{"compound": "4H-silicon carbide", "system": "gold on the silicon site, on the hexagonal site of Si, net spin 2 μB at charge -1 and 1 μB at charge -2", "method": "DD-r2SCAN", "mass-weighted lattice relaxation ΔQ between the -1 and -2 charge states [amu^½ Å]": 1.18, "maximum atomic displacement between charge states -1 and -2 [angstrom]": 0.07}
{"compound": "beta-silicon nitride", "system": "yttrium on the silicon site, net spin 1 μB at charge 0 and 0 μB at charge -1", "method": "HSE06", "mass-weighted lattice relaxation ΔQ between the 0 and -1 charge states [amu^½ Å]": 1.08, "maximum atomic displacement between charge states 0 and -1 [angstrom]": 0.11}
{"compound": "alpha-quartz SiO2", "space_group": "P3221", "system": "P on Si's site next to a vacancy of O, net spin 1 μB at charge +2 and 0 μB at charge +1, in a metastable form at charge +1", "method": "DD-r2SCAN", "mass-weighted lattice relaxation ΔQ between the +2 and +1 charge states [amu^½ Å]": 2.36, "maximum atomic displacement between charge states +2 and +1 [angstrom]": 0.31}
{"compound": "m-hafnium oxide", "system": "sodium on the hafnium site, net spin 1 μB at charge -2 and 0 μB at charge -3", "method": "DD-r2SCAN", "remark": "one charge is never the lowest (negative U)", "mass-weighted lattice relaxation ΔQ between the -2 and -3 charge states [amu^½ Å]": 3.54, "maximum atomic displacement between charge states -2 and -3 [angstrom]": 0.25}
{"compound": "beta-gallium oxide", "system": "oxygen vacancy defect, on the O site with 3 Ga neighbours at a mean 1.91 Å, net spin 0 μB at charge +2 and 1 μB at charge +1, in a metastable form at charge +2", "method": "DD-r2SCAN", "remark": "one charge is never the lowest (negative U)", "mass-weighted lattice relaxation ΔQ between the +2 and +1 charge states [amu^½ Å]": 8.62, "maximum atomic displacement between charge states +2 and +1 [angstrom]": 0.97}
{"compound": "wurtzite GaN", "space_group": "P63mc", "system": "vacancy of Ga next to interstitial H, net spin 2 μB at charge 0 and 1 μB at charge -1", "method": "DD-r2SCAN", "remark": "the spin is unsure", "mass-weighted lattice relaxation ΔQ between the 0 and -1 charge states [amu^½ Å]": 1.83, "maximum atomic displacement between charge states 0 and -1 [angstrom]": 0.15}
{"compound": "diamond cubic silicon", "space_group": "Fd-3m", "system": "iron–hydrogen complex (Fe_i–H_i), net spin 2 μB at charge +1 and 3 μB at charge 0, in a metastable form at charge 0", "method": "DD-r2SCAN", "mass-weighted lattice relaxation ΔQ between the +1 and 0 charge states [amu^½ Å]": 2.41, "maximum atomic displacement between charge states +1 and 0 [angstrom]": 0.74}
{"compound": "InGaZnO4 (IGZO)", "space_group": "P2/m", "system": "magnesium–vacancy complex (Mg_Zn–Vac_O), with its cations ordered, on the O site with 3 In + 1 Zn neighbours at a mean 2.12 Å, net spin 0 μB at charge +2 and 1 μB at charge +1", "method": "HSE06", "remark": "one charge is never the lowest (negative U); the pair isn't bound at some charges", "mass-weighted lattice relaxation ΔQ between the +2 and +1 charge states [amu^½ Å]": 4.92, "maximum atomic displacement between charge states +2 and +1 [angstrom]": 0.37}
{"compound": "germanium-I", "system": "nitrogen–vacancy complex (N_Ge–Vac_Ge), net spin 1 μB at charge 0 and 0 μB at charge -1", "method": "HSE06", "remark": "the spin is unsure; depends on the cell's size", "mass-weighted lattice relaxation ΔQ between the 0 and -1 charge states [amu^½ Å]": 3.08, "maximum atomic displacement between charge states 0 and -1 [angstrom]": 0.24}
{"compound": "α-Al2O3", "space_group": "R-3c", "system": "interstitial Ir, net spin 0 μB at charge +3 and 1 μB at charge +2, in a metastable form at charge +2", "method": "DD-r2SCAN", "remark": "the same atoms are lower as another defect", "mass-weighted lattice relaxation ΔQ between the +3 and +2 charge states [amu^½ Å]": 2.01, "maximum atomic displacement between charge states +3 and +2 [angstrom]": 0.23}
{"compound": "interstitial H near the interface of Si3N4 on the polar faces of Al0.25Ga0.75N", "system": "5.0 Å into the amorphous Si3N4 from interface 1, the metal face, (0001), of Al0.25Ga0.75N against Si3N4, bonded to 1 N at charge +1, bonded to 1 Si at charge -1", "method": "HSE06", "remark": "one site in one model; its depth differs with its charge; this method missed its lab check; includes rebonding", "1D configuration coordinate offset ΔQ, charge states +1/-1 [amu^½ Å]": 5.4}
{"compound": "monoclinic ZrO2", "space_group": "P21/c", "system": "Ge on Zr's site, net spin 0 μB at charge 0 and 1 μB at charge -1", "method": "r2SCAN", "remark": "one charge is never the lowest (negative U)", "mass-weighted lattice relaxation ΔQ between the 0 and -1 charge states [amu^½ Å]": 4.38, "maximum atomic displacement between charge states 0 and -1 [angstrom]": 0.46}
{"compound": "w-aluminum nitride", "system": "nitrogen on the aluminum site, net spin 0 μB at charge 0 and 1 μB at charge -1, in a metastable form at charge 0", "method": "HSE06", "mass-weighted lattice relaxation ΔQ between the 0 and -1 charge states [amu^½ Å]": 2.08, "maximum atomic displacement between charge states 0 and -1 [angstrom]": 0.33}